Computed values

Task: estimate the VASP (PBEsol) result for Cu Σ5(310) with Hf.
Answer: segregation energy -1.53 eV per solute, embrittling potency -1.43 eV per solute, segregation energy of the least bound solute -1.53 eV and boundary expansion 1.10 Å

Task: estimate the r²SCAN+U result for trigonal KCo3O6 [P-31m, trigonal].
Answer: volume 13.0 Å³ per atom

Q: What does r²SCAN+rVV10 give for monoclinic Pd2CuAg4Au2 [C2/m, monoclinic]?
A: The magnetic moment is 0.00 μB per atom.

Q: What does r²SCAN+rVV10 give for K3LuI6 [R3]?
A: The formation energy is -1.61 eV per atom.

Q: What does r²SCAN+rVV10 give for trigonal BiPtI [P-3m1, trigonal]?
A: The calculated band gap is 0.00 eV.

Task: estimate the r²SCAN result for orthorhombic Ac2HfTe5 [Pnma, orthorhombic].
Answer: calculated band gap 0.93 eV

Task: estimate the r²SCAN result for cubic LuOF [F-43m, cubic].
Answer: shear modulus 79 GPa and Young's modulus 204 GPa

Task: estimate the r²SCAN result for orthorhombic LaPdGe [Pnma, orthorhombic].
Answer: magnetic moment 0.00 μB per atom

Q: What does GGA-PBE give for the (001) surface plane of tetragonal BaOs2Si2 [I4/mmm, tetragonal]?
A: The surface energy is 0.85 J/m².

Q: What does r²SCAN give for orthorhombic Cs2Cu7Te2Se4 [Cmm2, orthorhombic]?
A: The calculated band gap is 0.00 eV.

Task: estimate the r²SCAN result for tetragonal PuNi2Si2 [I4/mmm, tetragonal].
Answer: volume 15.0 Å³ per atom

Task: estimate the r²SCAN result for LuO(OH) [P21/m].
Answer: volume 10.3 Å³ per atom

Task: estimate the r²SCAN result for tetragonal Mn4Cu3As4 [P-42m, tetragonal].
Answer: density 6.79 g/cm³, energy above competing phases 25 meV/atom, cohesive energy 3.58 eV/atom and states at Fermi level 0.16 per eV per atom

Task: estimate the VASP (PBEsol, Makov-Payne) result for 10^18 cm⁻³ Si in AlGaN with 85% Al, grown at 1050 °C and Δμ(N) = −1 eV (remark: the most electrons that any dose of the donor gives).
Answer: log10 of the doping limit per cm³ 18.94

Task: estimate the VASP (PBE) result for the InAs-on-Al2In2AsSb3 stack (Al2In2AsSb3 strain −1%, cation-first sequence) (remark: positive if it keeps its carrier in the second material).
Answer: valence band offset 0.249 eV and conduction band offset -0.887 eV

Task: estimate the r²SCAN+rVV10 result for PbInF7 [P21].
Answer: magnetic moment 0.00 μB per atom

Task: estimate the HSE result for luzonite Ga3AlAs4 [P-43m].
Answer: calculated band gap 1.74 eV
When Ga0.75Al0.25As (alloy, F-43m) is measured, the band gap is 1.81 eV (film, 300 K, direct, reflectivity).

Task: estimate the r²SCAN result for hexagonal Gd2Os2I [P-6m2, hexagonal].
Answer: density 10.13 g/cm³, energy above competing phases 24 meV/atom, cohesive energy 5.73 eV/atom and states at Fermi level 0.71 per eV per atom

Q: What does a learned potential, on slabs that it relaxed and DFT didn't give for Y3CNF2 [R3m]?
A: The mean surface energy of the equilibrium shape, from slabs that a learned potential relaxed and DFT didn't is 0.82 J/m², the share of the equilibrium shape on its main form of face, from slabs that a learned potential relaxed and DFT didn't is 51 %, the flatness of the equilibrium shape, from slabs that a learned potential relaxed and DFT didn't is 2.52, the elongation of the equilibrium shape, from slabs that a learned potential relaxed and DFT didn't is 1 and the sphericity of the equilibrium shape, from slabs that a learned potential relaxed and DFT didn't is 0.74.

Q: What does r²SCAN give for trigonal Sc2TeO6 [P321, trigonal]?
A: The magnetic moment is 0.00 μB per atom.

Q: What does HSE give for monoclinic BePdF4 [C2/c, monoclinic]?
A: The calculated least direct gap is 3.85 eV.

Q: What does our DFT code (LDA) give for H in Ir with 10000 ppm Ru at 480 °C and +0.4 GPa (remark: positive pressure is hydrostatic tension)?
A: The migration barrier is 0.507 eV, the trap's binding energy is 0.0724 eV, the log10 of the apparent D in m²/s is -10.04 and the log10 of the apparent Sieverts' constant in mol/(m³ Pa^½) is -4.73.

Q: What does r²SCAN+rVV10 give for cubic KBaPt4 [F-43m, cubic]?
A: The magnetic moment is 0.00 μB per atom.

Task: estimate the r²SCAN+rVV10 result for Cs2PbI2Cl2 [I4/mmm].
Answer: density 4.41 g/cm³, energy above competing phases -7 meV/atom and cohesive energy 3.14 eV/atom

Q: What does r²SCAN give for rhombohedral Ba2Rh3Cu [R-3m, rhombohedral] (remark: the magnetic order is undecided)?
A: The magnetic moment is 0.00 μB per atom.

Q: What does HSE give for monoclinic Cs3ScBr6 [C2/c, monoclinic]?
A: The calculated least direct gap is 4.65 eV.

Task: estimate the r²SCAN result for cubic LaIrSi [P213, cubic].
Answer: density 9.05 g/cm³, energy above competing phases -68 meV/atom, cohesive energy 6.34 eV/atom and states at Fermi level 0.31 per eV per atom

Q: What does GGA-PBE give for the Σ = 5 (210) CSL boundary in Al with Mg and Ni segregants?
A: The boundary energy is -0.042 J/m², the segregation energy is -0.659 eV per solute, the segregation energy of the least bound solute is -0.409 eV and the boundary expansion is 1.05 Å.

Q: What does r²SCAN give for the (01-18) surface plane of rhombohedral NaLa2H2S2 [R-3m, rhombohedral]?
A: The surface energy is 0.56 J/m².

Q: What does r²SCAN+rVV10 give for NbOCl2 [C2/m]?
A: The magnetic moment is 0.00 μB per atom.

Q: What does r²SCAN give for the (001) surface plane of orthorhombic Ca7Ag4Si4 [Imm2, orthorhombic]?
A: The surface energy is 0.56 J/m².

Q: What does drift-diffusion with the PBEsol/HSE06 barrier give for the MoC electrode on the HfO2/SiO2 bilayer (2.2 nm/1 nm) with 3 tantalum and 1 titanium atoms at the contact plane and 2 yttrium atom(s) at the cap plane?
A: The threshold voltage is 0.140 V.